Crystal & Space group & Case & Method & Calculated bandgap energy [eV] \\
\hline
SnBr4 & I-42m & - & PBEsol+D3 & 1.79 \\
monoclinic Cu$_2$CdSiSTe$_2$Se & Cm & - & DD-RSH-CAM & 1.39 \\
orthorhombic Ba$_2$PtAu & Amm2 & at 3 GPa & HSE & 0.00 \\
tetragonal Li$_2$PbGeSe$_4$ & I$\bar{4}$2m & - & HSE & 2.36 \\
rhombohedral Zr$_2$Hf$_3$Ir & R$\bar{3}$m & on the lattice of Zr2Ti3Ir & GGA-PBEsol & 0.00 \\
monoclinic In$_5$P$_3$AsSb & Cm & - & PBE0-1/3 & 1.61 \\
tetragonal Ga$_2$AlP$_2$As & I$\bar{4}$m2 & - & MS2 & 1.73 \\
ScAlN2 & P-4m2 & +2% biaxial strain in the (001) plane & evGW0@r²SCAN & 3.46 \\